First-principles data

[r²SCAN ΔSCF on r²SCAN+rVV10 geometries] clean amorphous InGaZnO₄ surface, surface In atom (bonded to 4 O, and to F of the adsorbate; 4.1 Å below the adsorbate-free surface's top heavy atom) beside reacted HF (split into F (on In and Zn) and H (on O)), coverage 0.86 per nm² (remark: its lab check passed, but had no case like this; one small patch, and a learned potential made the glass; other products may be lower): core-level In 3d5/2 binding-energy shift (relative to the substrate's own line) = 0.38 eV, initial-state part of the In 3d5/2 shift (relative to the substrate's own line) = 0.36 eV, final-state (screening) part of the In 3d5/2 shift (relative to the substrate's own line) = 0.02 eV